When the N-transfer step from adsorbed CCN to the Ru(10-15) surface, CCN* → C2* + N* is calculated with r2SCAN+rVV10//rev-vdW-DF2 (remark: the same calculation in rev-vdW-DF2 missed its lab check), the activation barrier relative to the adsorbed reactant is 1.57 eV.